Computed values

## Al5As2NPSb [Cm, #8]
vdW-DF-C09 results
ΔE_mix vs. Cm Al5NAs3Sb and Cm Al5NP3Sb: -1.404 meV atom⁻¹

## Al5NAsP2Sb [Cm]
HSE06 results
ΔE_mix vs. Cm Al5NAs3Sb and Cm Al5NP3Sb: 5.423 meV atom⁻¹